HfCl4 adsorbed on Ge(100)-(2×1), with one SH and one H on each dimer, and every SH on the same side of the row, coverage 0.78 per nm², intact
functional: r²SCAN+rVV10
shortest bond from adsorbate Hf to surface S: 2.82 Å
largest change in Hf-Cl bond length on adsorption: 0.102 Å